| Compound | Theory | Result |
|---|---|---|
| Mo Σ3(111) grain boundary with a vacancy at the loose site (2-fold supercell) | DFT (r2SCAN) | ΔE_seg per defect -2.26 eV; specific grain-boundary energy 2.419 J/m2; grain boundary excess volume 0.294 Å |
| Σ17(530) GB of Cu with C inserted in cavity 1 | DFT (r2SCAN) | ΔE_seg per defect -0.6 eV; specific grain-boundary energy 0.68 J/m2; grain boundary excess volume 0.377 Å; grain boundary specific resistivity 0.374 fΩ m² |
| Σ = 17 (410) CSL boundary in copper whose large-volume site is occupied by a substitutional sulfur impurity | r2SCAN (CP2K, on a learned potential's structure, f shell: True) | grain boundary specific resistivity 0.753 fΩ m² |
| substitutional Al on Si site 1 of plane 4, with 4 Si nearest neighbors, in sample 1 of an amorphous Co0.50Si0.50 contact to Si | a tunnelling model on HSE06+SOC | log₁₀[ρ_c/(Ω cm²)] -9.34 |
| boron dopant replacing silicon at site 1 of plane 1, next to 1 Ti, 1 Ge and 3 Si atoms, at the interface between Si0.5Ge0.5 and amorphous Ti0.50(Si,Ge)0.50 (sample 18) | HSE06+SOC | segregation energy E_seg from the bulk -0.86 eV; change in electron barrier height (ΔΦ_B,n) 0.186 eV |
| H3C-SiH3 bond activation by insertion of SiH2 | CCSD(T) at the basis limit | activation barrier for insertion 48.15 kJ/mol; E(products) − E(reactants) -220.13 kJ/mol; singlet–triplet separation of the inserting reagent 92.14 kJ/mol |
| Si hopping along Si⁴⁺-S(for O)-Si⁴⁺ in amorphous SiO2, model B (across 9: Si-O-Si 129°) at -3.9% strain with charge +1 | hybrid DFT (HSE06) | defect formation energy relative to the atom in c-Si and an equally charged host 1.78 eV; hop reaction energy (E_FS − E_IS) 0.250 eV; activation barrier E_a for the diffusion jump 1.62 eV |
| W Σ5(310) grain boundary with O at interstitial site 1 | HSE06 (our DFT code, on a learned potential's structure, mesh ang: 24) | ΔE_seg per defect -3.44 eV |
| substitutional Sn on Si site 2 of plane 3, with 4 Si nearest neighbors, in sample 4 of an amorphous Ti0.33Si0.67 contact to Si | HSE06+SOC | segregation energy E_seg from the bulk 0.12 eV; change in electron barrier height (ΔΦ_B,n) -0.024 eV |
| Rh Σ11(113) GB with P substituted at its most open site | LDA (VASP, on a learned potential's structure, mesh ang: 32) | ΔE_seg per defect -0.81 eV; specific grain-boundary energy -0.53 J/m2 |
| Ga hopping along Si⁰-Si²⁺-O at a Si(001)/SiO2 interface, model A (entry 32: Si-Si 2.36 Å, Si-O-Si 142°) | HSE06 (VASP, on relaxed structures, arrangements: 3) | hop reaction energy (E_FS − E_IS) -1.79 eV |
| substitutional S on Si site 1 of plane 2, with 4 Si nearest neighbors, in sample 14 of an amorphous Ti0.50Si0.50 contact to Si | r2SCAN (VASP, relaxed) | segregation energy E_seg from the bulk -1.77 eV; change in electron barrier height (ΔΦ_B,n) 0.000 eV; added volume ΔV from the dopant -10.4 Å³ |
| P for Si in plane 3 (site 1, with 2 Ge and 2 Si as neighbours) at a contact of amorphous Ti0.50(Si,Ge)0.50 on Si0.5Ge0.5, sample 12 | r2SCAN (our DFT code, on VASP's structure) | segregation energy E_seg from the bulk -0.66 eV; change in electron barrier height (ΔΦ_B,n) -0.796 eV |
| oxygen on a monolayer of Rh on Pt(111) at -1.3% strain | the mean of r2SCAN and BEEF-vdW | adsorption energy of oxygen at a coverage of 1/4 ML -2.48 eV; E_ads(O) from 1/4 to 1/2 ML -1.93 eV; differential E_ad of O (θ from 1/2 to 1 ML) -1.29 eV; work function change at 1/4 ML 0.41 eV; wavenumber of the perpendicular mode of adsorbed O at 1/4 ML 461 cm^-1; surface–subsurface layer swap energy with adsorbed O 0.34 eV/atom |
| Σ13(320) CSL boundary in W whose spacious atomic site and crowded atomic site are both vacant | DFT (r2SCAN) | ΔE_seg per defect -3.28 eV; specific grain-boundary energy 2.757 J/m2; grain boundary excess volume 0.277 Å |
| F migrating along Si³⁺–O–Si³⁺ at the Si(110)/SiO2 interface (model D, across site 13, Si–O–Si angle of 137°) | r2SCAN (VASP, relaxed, force limit: 0.015) | E_form vs. the atom in crystalline Si -2.11 eV |
| atomic oxygen on the Ni monolayer supported on Co(0001) | the mean of r2SCAN and BEEF-vdW | adsorption energy of oxygen at a coverage of 1/4 ML -2.15 eV; E_ads(O) from 1/4 to 1/2 ML -1.19 eV; differential E_ad of O (θ from 1/2 to 1 ML) 0.29 eV; work function change at 1/4 ML 1.02 eV; wavenumber of the perpendicular mode of adsorbed O at 1/4 ML 496 cm^-1; surface–subsurface layer swap energy with adsorbed O -0.12 eV/atom |
| Σ27(115) iridium grain boundary (second variant) with hydrogen replacing the host atom at the small-volume site | r2SCAN (our DFT code, on a learned potential's structure, mesh ang: 24) | ΔE_seg per defect -0.64 eV; specific grain-boundary energy 1.36 J/m2 |
| O* on Pd_ML/Ru(0001) after O2 exposure (1 L, T = 350 K) | the mean of r2SCAN and BEEF-vdW | differential O adsorption energy at the final coverage -0.77 eV; average adsorption energy E_ads per oxygen adatom -0.76 eV |
| Ga-for-Si substitution in layer 4 of a-Ti0.50(Si,Ge)0.50/Si0.5Ge0.5 interface sample 14 (site 1, NN: 2 Ge + 2 Si) | HSE06+SOC | segregation energy E_seg from the bulk -0.43 eV; change in electron barrier height (ΔΦ_B,n) 0.740 eV |
| As-doped a-Mo0.33Si0.67/Si contact sample 1 (dopant on Si site 2, layer 1, coordination: 2 Mo + 3 Si) | HSE06+SOC | segregation energy E_seg from the bulk -0.59 eV; change in electron barrier height (ΔΦ_B,n) 0.018 eV |
| Σ = 7 (123) boundary in Cu with O inserted into interstice 1 | LDA (SIESTA, on a learned potential's structure, single-ζ, mesh ang: 28, reach ang: 12, transmission mesh ang: 130) | grain boundary specific resistivity 0.822 fΩ m² |
| oxygen adsorbed on a single atomic layer of rhenium on palladium (111) subjected to -2% strain | the mean of r2SCAN and BEEF-vdW | adsorption energy of oxygen at a coverage of 1/4 ML -3.43 eV; E_ads(O) from 1/4 to 1/2 ML -3.25 eV; differential E_ad of O (θ from 1/2 to 1 ML) -2.94 eV; surface–subsurface layer swap energy with adsorbed O 0.64 eV/atom |
| O/Ni(111) (ε = -3%) | the mean of r2SCAN and BEEF-vdW | adsorption energy of oxygen at a coverage of 1/4 ML -2.22 eV; E_ads(O) from 1/4 to 1/2 ML -1.02 eV; differential E_ad of O (θ from 1/2 to 1 ML) 0.67 eV; work function change at 1/4 ML 0.95 eV; wavenumber of the perpendicular mode of adsorbed O at 1/4 ML 534 cm^-1; surface–subsurface layer swap energy with adsorbed O 0.00 eV/atom |
| oxygen on a monolayer of Mo on Tc(0001) | the mean of r2SCAN and BEEF-vdW | adsorption energy of oxygen at a coverage of 1/4 ML -4.37 eV; wavenumber of the perpendicular mode of adsorbed O at 1/4 ML 523 cm^-1; surface–subsurface layer swap energy with adsorbed O 0.25 eV/atom |
| AlCl insertion into H3SiH2Si-Cl | r2SCAN (PySCF) | complex binding energy 9.63 kJ/mol |
| H3Si-SiH3 bond activation by insertion of SiH2 | MP2 (PySCF) | E(products) − E(reactants) -237.19 kJ/mol |
| As-doped a-Co0.50Si0.50/Si contact sample 1 (dopant on Si site 2, layer 2, coordination: 1 Co + 4 Si) | r2SCAN (our DFT code, on VASP's structure, cells: 2) | segregation energy E_seg from the bulk -0.65 eV; change in electron barrier height (ΔΦ_B,n) -0.150 eV |
| O/Cu(111) (ε = +2.7%) | RPA (GPAW, free layers: 2, k points: 16, layers: 4) | adsorption energy of oxygen at a coverage of 1/4 ML -1.63 eV; E_ads(O) from 1/4 to 1/2 ML -0.26 eV |
| C_Ge in the film at the a-Ti0.50(Si,Ge)0.50/Si0.5Ge0.5 interface (wide sample 6, site 24, coordinated by 7 Ti) | DFT (r2SCAN) | added volume ΔV from the dopant -13.4 Å³; energy left over after taking out the dopant atom 0.047 eV; absolute residual ΔV after dopant removal 0.55 Å³ |
| Ge hopping along Si³⁺-O-Si⁴⁺ at a Si(110)/SiO2 interface, model D (across 28: Si-O-Si 158°) | HSE06 (CP2K, on relaxed structures, arrangements: 3) | hop reaction energy (E_FS − E_IS) -0.180 eV |
| B-doped a-Co0.50Si0.50/Si contact sample 4 (dopant on Si site 3, layer 1, coordination: 3 Co + 2 Si) | r2SCAN (our DFT code, on VASP's structure, k points: 4) | segregation energy E_seg from the bulk 0.22 eV; change in electron barrier height (ΔΦ_B,n) 0.110 eV |